Computed values

With HSE06 hybrid DFT, we obtain for Ga₃AlN₃As (space group Pm) a near-Fermi-level density of states (DOS, window half-width ≈ 0.4 eV) of 0.029 states/eV per atom. Calculations on LaAuGe (space group P6̄m2) with HISS yield a near-Fermi-level density of states (DOS, window half-width ≈ 0.4 eV) of 0.415 states/eV per atom. With r2SCAN meta-GGA, we obtain for Ru substituting for Co (next to 6 Co, 1 Mg and 7 Ti) in MgTi3Co4 (space group R-3m) (1 in 16) (remark: doubtful) a near-Fermi-level density of states (DOS, window half-width ≈ 0.4 eV) of 0.397 states/eV per atom, a spin polarisation near the Fermi level of 59.94 %, a cell spin magnetic moment of 7.173 μ_B and a highest spin magnetic moment among all atomic sites of 1.179 μ_B. With HSE06 hybrid DFT, we obtain for a neutral gold vacancy defect (v_Au) (site 3 of 4) in Au₃CuSn₄ (space group P3̄m1) (supercell size: 48 atoms) a near-Fermi-level density of states (DOS, window half-width ≈ 0.4 eV) of 0.314 states/eV per atom. With r2SCAN meta-GGA, we obtain for Fe₃Co₃Ni₄ (space group P3m1) a near-Fermi-level density of states (DOS, window half-width ≈ 0.4 eV) of 0.792 states/eV per atom, a spin polarisation near the Fermi level of -66.76 % and a highest spin magnetic moment among all atomic sites of 2.725 μ_B. Calculations on Pd₉AuSn₂ (space group P4/mmm) with DFT-LDA yield a near-Fermi-level density of states (DOS, window half-width ≈ 0.4 eV) of 0.821 states/eV per atom. Calculations on In₂AlSb₃ (space group Cmc2₁) with r2SCAN meta-GGA yield a near-Fermi-level density of states (DOS, window half-width ≈ 0.4 eV) of 0.314 states/eV per atom. With r2SCAN meta-GGA, we obtain for neutral zinc on the gold site (Zn_Au) in BaAuZnIn (space group R3m) (supercell size: 32 atoms) a near-Fermi-level density of states (DOS, window half-width ≈ 0.4 eV) of 0.621 states/eV per atom. Calculations on Zr₄Ir₃PtGa₂Al₂ (space group Imm2) with r2SCAN meta-GGA yield a near-Fermi-level density of states (DOS, window half-width ≈ 0.4 eV) of 0.501 states/eV per atom. Calculations on a niobium substitutional on tantalum (Nb_Ta) in C15 TaV₂ (space group Fd3̄m) (site fraction 1/8) with r2SCAN meta-GGA yield a near-Fermi-level density of states (DOS, window half-width ≈ 0.4 eV) of 1.363 states/eV per atom. With r2SCAN meta-GGA, we obtain for Pt substituting for Ag in AgMnTiS4 (space group Imma) (1 in 4) a near-Fermi-level density of states (DOS, window half-width ≈ 0.4 eV) of 0.380 states/eV per atom, a cell spin magnetic moment of 0.008 μ_B and a highest spin magnetic moment among all atomic sites of 3.517 μ_B. Calculations on a palladium substitutional on gold (Pd_Au) in A15 Ti₃Au (site fraction 1/16) with r²SCAN+SOC yield a near-Fermi-level density of states (DOS, window half-width ≈ 0.4 eV) of 0.993 states/eV per atom. With MGGAC, we obtain for a silver substitutional on palladium (Ag_Pd) (site 2 of 3) in La₂ScPd₄Sb₃ (space group P4̄m2) (12.5% Ag-doped) a near-Fermi-level density of states (DOS, window half-width ≈ 0.4 eV) of 0.459 states/eV per atom. Calculations on a platinum substitutional on gold (Pt_Au) (5-fold site) in YAu₂Al₄Si (space group P4/nmm) (site fraction 1/8) with r2SCAN meta-GGA yield a near-Fermi-level density of states (DOS, window half-width ≈ 0.4 eV) of 0.222 states/eV per atom. Calculations on ZrPtIn5 (space group P4/mmm) with rMS-RPBEl yield a near-Fermi-level density of states (DOS, window half-width ≈ 0.4 eV) of 0.442 states/eV per atom. With r²SCAN+D3(BJ), we obtain for TaW₃S₄Se₄ (space group Pmm2) a near-Fermi-level density of states (DOS, window half-width ≈ 0.4 eV) of 0.266 states/eV per atom. With r2SCAN meta-GGA, we obtain for CaZnIn (space group P31m) a near-Fermi-level density of states (DOS, window half-width ≈ 0.4 eV) of 0.535 states/eV per atom. With r2SCAN meta-GGA, we obtain for neutral platinum on the iron site (Pt_Fe) (site 2 of 3) in Fe₅Pt₄Pd (space group C2/m) (supercell size: 30 atoms) a near-Fermi-level density of states (DOS, window half-width ≈ 0.4 eV) of 0.596 states/eV per atom, a spin polarisation near the Fermi level of -47.35 %, a cell spin magnetic moment of 49.77 μ_B and a highest spin magnetic moment among all atomic sites of 3.247 μ_B. With r2SCAN meta-GGA, we obtain for neutral nickel on the silicon site (Ni_Si) in Ca₃Ni₄Si₄ (space group I4̄3m) (supercell size: 33 atoms) (remark: doubtful: the average over energy may be far from the value at the Fermi level itself, and can even change the other way) a near-Fermi-level density of states (DOS, window half-width ≈ 0.4 eV) of 0.569 states/eV per atom. With r²SCAN+SOC, we obtain for the neutral gallium self-interstitial (Gaᵢ) in Ca₂Ir₄Ga₃Sn (space group P4̄m2) (supercell size: 30 atoms) a near-Fermi-level density of states (DOS, window half-width ≈ 0.4 eV) of 0.393 states/eV per atom. Calculations on neutral interstitial carbon (Cᵢ) in Pd₃NiSb₈ (space group R3̄) (supercell size: 24 atoms) with TM yield a near-Fermi-level density of states (DOS, window half-width ≈ 0.4 eV) of 0.395 states/eV per atom. Calculations on Mn₂Fe₄MgZnN₂ (space group I4/mmm) with HSEsol yield a near-Fermi-level density of states (DOS, window half-width ≈ 0.4 eV) of 0.239 states/eV per atom, a spin polarisation near the Fermi level of -54.51 % and a highest spin magnetic moment among all atomic sites of 3.443 μ_B. Calculations on Mn₃Si₂ (space group R3̄m) with r2SCAN meta-GGA yield a near-Fermi-level density of states (DOS, window half-width ≈ 0.4 eV) of 0.593 states/eV per atom, a spin polarisation near the Fermi level of -43.10 % and a highest spin magnetic moment among all atomic sites of 2.673 μ_B. With DFT (PBEsol), we obtain for a germanium substitutional on aluminum (Ge_Al) (next to 8 Al and 4 V) in TaVAl₆ (space group P4/mmm) (8.33% Ge-doped) a near-Fermi-level density of states (DOS, window half-width ≈ 0.4 eV) of 0.365 states/eV per atom.